| Crystal | Space group | Case | Theory | Result |
|---|---|---|---|---|
| (110)-oriented tetragonal RuAl₂ surface | I4/mmm | 17.7 Å film | DFT-PBEsol | mean distance to the nearest neighbour 2.551 Å; distance between the film's outermost nuclei 15.55 Å; shortest distance between two atoms 2.493 Å |
| TaC | - | (110) film, about 8 Å thick, with Zr for the outermost Ta | DFT-PBEsol | mean distance to the nearest neighbour 2.168 Å; height between the outermost atoms 6.222 Å; distance from a replaced site to the nearest atom of the rest of the film 2.185 Å |
| (10-10)-oriented hexagonal MoN surface | P6₃/mmc | 12.3 Å film | DFT-PBEsol | mean distance to the nearest neighbour 2.116 Å; distance between the film's outermost nuclei 11.21 Å; shortest distance between two atoms 2.081 Å |
| (100)-oriented orthorhombic InAlN₂ surface | Pmn2₁ | 4.9 Å film | DFT-PBEsol | mean distance to the nearest neighbour 1.901 Å; distance between the film's outermost nuclei 3.559 Å; shortest distance between two atoms 1.799 Å |